First-principles data

Crystal & Space group & Case & Method & Remark & Result \\
\hline
amorphous In-Ga-Zn oxide (In:Ga:Zn = 2:3:1) & - & O atom (bonded to 2 In, 1 Ga and 1 Zn; 3.47 Å from the defect) at interstitial H (charge +1; as a hydroxyl; nearest metals Ga at 2.3 Å, In at 2.6 Å, In at 2.7 Å, In at 2.9 Å and In at 2.9 Å) & DFT (r2SCAN) & such values missed their lab check; a learned potential made the glass & ¹⁷O quadrupole coupling constant (C_Q) -2.51 MHz; asymmetry parameter η of the electric field gradient tensor 0.45 \\
Sn-doped BP (F-43m, 6.7×10²⁰ cm⁻³, 1.56% of B sites substituted) & - & periodic array of neutral dopants, at the undoped r2SCAN lattice, no spin-orbit coupling & DFT (r2SCAN) & not checked against measurements & impurity scattering potential for electrons (rms matrix element times cell volume) at q = 0.69 Å⁻¹ and 0.04 eV from the conduction band edge 5 eV Å³ \\
bare Rh(111) & - & surface Rh atom (bonded to 9 Rh, and to N of the adsorbate; 0.1 Å above the adsorbate-free surface's top heavy atom) beside intact adsorbed tBuNH2, coverage 1.01 per nm² & r2SCAN ΔSCF on r2SCAN+rVV10 geometries & its lab check passed, but had no case like this & Rh 3d5/2 core-level binding energy (CLBE, Fermi-level reference, aligned to one measured peak) 307.14 eV; Rh 3d5/2 chemical shift referenced to the substrate's own Rh 3d5/2 line -0.08 eV; Rh 3d5/2 core-level shift excluding final-state screening, relative to the same line of the substrate -0.24 eV; final-state contribution to the Rh 3d5/2 core-level shift relative to the substrate peak 0.16 eV \\
Hf(NMe2)4 adsorbed on diamond(111), with one H on each top C atom & - & coverage 1.14 per nm², intact & r2SCAN+rVV10 & - & closest-contact distance between adsorbate H and surface H atoms not bonded to each other 2.23 Å; largest-magnitude change in Hf-N bond length on adsorption (signed) 0.016 Å \\
amorphous Sc2O3 & - & one H2 molecule, at one cell's lowest site, centred 2.11 Å from the nearest atom of the undisturbed glass, closest contact H to O 2.06 Å, at rest & r2SCAN+rVV10 & a learned potential made the glass; bonds of the glass change; for the intact gas, which may also react with the glass & total Bader charge of the molecule -0.04 e; intramolecular bond length 0.757 Å; maximum host-atom displacement 1.00 Å; glass strain energy 0.14 eV; residual strain energy E_strain after removing the gas 0.08 eV \\
reaction of SiHCl3 with PH3 to form PH2SiCl3 and H2 in the gas phase & - & - & ωB97X-D3(BJ) & - & length of the reacting Si–H bond in the first reactant 1.47 Å; Mayer's bond order for the reacting silicon-hydrogen bond in the first-listed reactant 0.94; Si Hirshfeld charge (first reactant) 0.35 e; reacting H-P bond distance in reactant 2 1.42 Å; Mayer bond order of the second reactant's reacting hydrogen–phosphorus bond 0.98 \\
an Al vacancy near the interface of pseudomorphic Al0.5Ga0.5N on GaN(0001) & - & 1.6 Å into the Al0.5Ga0.5N from interface 1, the Ga face, (0001), of GaN against Al0.5Ga0.5N, at a site bonded to 4 N & hybrid DFT (HSE06) & one site in one model; the defect moves or rebonds away from this site; a broken-symmetry spin state; this method missed its lab check & U_eff (q = +2) -0.14 eV; U_eff (q = +1) -0.21 eV \\
initially bare Ir(100), after adsorbing 6.8 S per nm² & - & reaction H2S(g) → S(surface) + H2(g), 1.18 nm² cell & r2SCAN+rVV10 & this method missed its lab check & mean energy change of the reaction on going from zero to this coverage -2.77 eV \\
interstitial H near the interface of SiO2 on Si0.5Ge0.5(001) strained to Si & - & 4.0 Å into the Si0.5Ge0.5 from interface 2, bonded to 2 Si at charge +1, bonded to 1 Si at charge -1 & DFT (r2SCAN) & one site in one model; a metastable level in HSE06; its depth differs with its charge; the same calculation in HSE06 missed its lab check & ε(+1/0) − E_VBM, Si0.5Ge0.5 0.33 eV \\
an intermediate of the gas-phase protolysis PtCl2(CO)2 + CH3C(O)OH → Pt(CH3C(O)O)Cl(CO)2 + HCl & - & singlet, whose only reacting bonds are the old H-O and the new Pt-O & r2SCAN-D4//ωB97X-D3(BJ) & not checked against measurements & relative enthalpy at 298 K (vs. separated reactants) 13.6 kJ mol⁻¹ \\
amorphous In-Ga oxide (In:Ga = 2:1) & - & O atom (bonded to 2 In and 1 Ga; 2.53 Å from the defect) at an O vacancy (charge 0; the missing O was bonded to 4 In; nearest metals In at 1.8 Å, In at 2.1 Å, In at 2.3 Å, In at 2.7 Å and Ga at 3.7 Å) & DFT (r2SCAN) & not checked against measurements; a learned potential made the glass; with the core hole its sign may differ & initial-state oxygen 1s core-electron binding energy minus its mean value in the film without defects 0.35 eV; change in the atom's initial-state O 1s binding energy on introducing the defect -0.08 eV \\
SiH3N(CH3)2 adsorbed on Co/Si-terminated CoSi(100) precovered with 1.9 (Cp) per nm² & - & 1.56 nm² cell & rev-vdW-DF2 & it may split as it lands & shortest N-Si distance (adsorbate N, surface Si) 2.00 Å; shortest Si-Co distance (adsorbate Si, surface Co) 2.20 Å; nearest-neighbor distance from adsorbate Si to surface Si 2.79 Å; shortest H-Co distance (adsorbate H, surface Co) 1.51 Å; C–N bond distance in the adsorbate 1.48 Å; N–Si bond distance in the adsorbate 1.88 Å \\
B1 MgO & - & vacant Mg site complexed with a F dopant on an O site (Va_Mg–F_O), charge +1, spin 1, about Cs symmetry, nucleus: F with 5 Mg at 2.08 to 2.20 Å, part of the defect, 4.32 Å from the atom with the most spin & r2SCAN on HSE06 geometries & HSE06, which gave the structure, may spread the hole too far & spin-up minus spin-down electron count in the atom's Voronoi cell -0.001 electrons \\
α-quartz SiO2(0001) with 9.7 geminal silanols per nm², after replacing 9.7 OH per nm² by Cl & - & 1.44 nm² cell & r2SCAN+rVV10 & a rebuilt layer, which a real surface needn't reach & vacuum level shift relative to the unmodified surface, referenced to the electrostatic potential deep in the slab 0.46 eV \\
Ni2Si & Pnma, No. 62 & Mg dopant on a Si site (Mg_Si), rich limits set by the pure elements or spontaneous vacancies, ignoring other compounds & optB86b-vdW on r2SCAN geometries & not checked against measurements & defect formation energy of dissolved Mg, Ni-rich chemical potentials, bulk Mg reference -0.61 eV; defect formation energy of dissolved Mg, Si-rich chemical potentials, bulk Mg reference 1.00 eV \\
elementary step Al(C2H5)I* → AlI* + C2H5* over Al/Cu-terminated CuAl2(101) (θ phase) & - & - & rev-vdW-DF2 & - & Al-C bond length in the transition state (breaking bond) 2.45 Å; absolute value of the transition-state imaginary frequency, frozen slab 86 cm-1; net atomic Bader charges summed over the adsorbate in the transition state -0.31 e; change in forward activation energy on including zero-point energy -0.03 eV \\
one-electron reduction of [TiF3(OH)(H2O)2] to [TiF3(H2O)3] in water with uptake of one H⁺ & - & - & LC-ωPBE-D3(BJ)/SMD//B3LYP-D4 with no outer waters & the same calculation in ωB97M-V/SMD missed its lab check; the method's mean absolute error on like measurements is 0.44 V & standard electrode potential relative to the standard hydrogen electrode (SHE) 0.01 V \\
wurtzite AlN & P63mc & Zn on Al's site next to a vacancy of N, charge -1, spin 1/2, about Cs symmetry, nucleus: Zn with 3 N at 2.03 to 2.09 Å, part of the defect, 2.86 Å from the atom with the most spin & r2SCAN on HSE06 geometries & - & CQ(⁶⁷Zn) 11.3 MHz; spin-up minus spin-down electron count in the atom's Voronoi cell 0.082 electrons \\
aqueous-phase Si–N bond breaking by HF in silicon nitride modeled by the Si(NH2)2(OH)-NHSiH3 cluster & - & no further explicit waters, etchant at 1 mol/L, associative path & PBE0-D3(BJ)/SMD//B3LYP-D4 & this method missed its lab check & Gibbs free energy change from the separated reactants to the product complex at 25 °C -65.8 kJ mol⁻¹ \\
reaction Ru(dmbd)(CO)3* → Ru(CH3C(CH)C(CH2)CH3)(CO)3* + H* on Ru(10-15) precovered with 1.2 dmbd per nm² & - & 1.69 nm² cell, dmbd: 2,3-dimethylbutadiene & harmonic transition-state theory on rev-vdW-DF2 & this method missed its lab check on clean surfaces' barriers; may be too fast, as any rise to the separated fragments isn't counted & log10 of the reactive uptake coefficient at 300 °C, excluding site blocking by the layer 0.0 \\
gaseous FeCp(OH) & - & name: (cyclopentadienyl)(hydroxo)iron & CCSD(T)//ωB97X-D3(BJ) & not checked against measurements; spin-contaminated & vertical EA 0.43 eV; adiabatic electron affinity 0.59 eV; VDE (anion) 0.78 eV \\
hydroxylated rutile SnO2(110) with 4.7 terminal OH and 4.7 bridging OH per nm² & - & reaction O-H* + O-SnI3* → (O)2SnI2* + HI (later ligand exchange; following O-H* + SnI4 → O-SnI3* + HI; the grafted Sn is bonded to one O and one OH of the surface), 1.29 nm² cell & rev-vdW-DF2//r2SCAN+rVV10 & not checked against measurements; sensitive to the slab's thickness & ΔE_rxn (separated products) 1.27 eV; reaction energy ΔE before by-product desorption, products adsorbed 1.02 eV; energy of desorption of the gaseous product 0.24 eV \\
SnSSe(S-Sn-Se)/ZrS2 in AbC CbA stacking, SnSSe on top and its atoms listed from the bottom & - & sites lettered from the bottom, anions in capitals, strained to a common lattice & HSE06-D3(BJ) on r2SCAN+rVV10 geometries & not checked against measurements & electrostatic potential jump from the vacuum below to the vacuum above 377.4 mV \\
baddeleyite (ZrO2) & - & As dopant on an O site (As_O), on the O site with 3 Zr neighbours at a mean 2.09 Å, net spin 0 μB at charge +5 and 1 μB at charge +4, in a metastable form at charge +4 & hybrid DFT (HSE06) & it has rearranged away from the named sites; one charge is never the lowest (negative U); the host also self-traps holes; such values missed their lab check & PL FWHM (0 K, hole capture, initial charge +4) 0.52 eV \\